vdW-DF gives Sn3ZrS4Se4 (P-3m1) an electron effective mass m* of 0.50 m_0. When TiS2 (C6, P-3m1) is measured, the electron mass is 1.5 m_e (single crystal, 9e+20 carriers per cm³, 298 K, n-type, Ti-rich). LDA predicts that TiS2 (Pca21) (remark: doubtful: the gap is so narrow that the bands may be inverted) has an electron effective mass m* of 1.06 m_0. PBE+D3(BJ) gives CuInCl4 (C2/m) an electron effective mass m* of 0.55 m_0. AM05 predicts that GeC3O8 (C2) has an electron effective mass m* of 0.88 m_0. GFN1-xTB (tight binding) gives GeSi2N4 (Pm) (+3% biaxial strain in the (001) plane) an electron effective mass m* of 0.80 m_0. PBE gives Cs2FCl (R-3m) an electron effective mass m* of 0.43 m_0. LDA gives LaYSc2O6 (P-3m1) ((10-10) plane strained biaxially by +2%) an electron effective mass m* of 0.95 m_0. PBEsol predicts that cubic perovskite PbHfO3 has an electron effective mass m* of 0.27 m_0.